[PBEsol] wolfram (W) (Im-3m), kink in a ledge lying along [-111] on the (211) surface plane, unreconstructed, from the vicinal (15 5 8) surface with kinks 8.2 Å apart and terraces 10.7 Å wide (remark: not checked against measurements; not converged with the slab's thickness or the k-mesh; depends on the convention for the step's length, here its perpendicular projection): formation energy of one of the two kink types = 491 meV
[r²SCAN+rVV10 on rescaled PBEsol geometries] iridium (Ir) (Fm-3m), kink in a ledge lying along [011] on the (100) surface plane, unreconstructed, from the vicinal (29 -5 3) surface with kinks 10.8 Å apart and terraces 9.8 Å wide (remark: this method missed its lab check): formation energy per kink = 280 meV, average thermal kink spacing estimated at 25 °C for non-interacting kinks = 7300 nm, average thermal kink spacing estimated at 200 °C for non-interacting kinks = 130 nm, average thermal kink spacing estimated at 400 °C for non-interacting kinks = 17 nm
[r²SCAN+rVV10 on rescaled PBEsol geometries] cobalt metal (Co) (Fm-3m), kink in the {100}-microfaceted close-packed step (A step) on the (111) surface, unreconstructed, from the vicinal (659) surface with kinks 8.6 Å apart and terraces 8.1 Å wide (remark: this method missed its lab check): formation energy per kink = 203 meV, average thermal kink spacing estimated at 25 °C for non-interacting kinks = 330 nm, average thermal kink spacing estimated at 200 °C for non-interacting kinks = 18 nm, average thermal kink spacing estimated at 400 °C for non-interacting kinks = 4.3 nm
[r²SCAN+rVV10 on rescaled PBEsol geometries] Rh (Fm-3m), kink in the A step (close-packed, with a square microfacet) on the (111) surface, unreconstructed, from the vicinal (659) surface with kinks 9.3 Å apart and terraces 8.8 Å wide (remark: this method missed its lab check; not converged with the slab's thickness or the k-mesh): formation energy per kink = 205 meV, average thermal kink spacing estimated at 25 °C for non-interacting kinks = 390 nm, average thermal kink spacing estimated at 200 °C for non-interacting kinks = 21 nm, average thermal kink spacing estimated at 400 °C for non-interacting kinks = 4.9 nm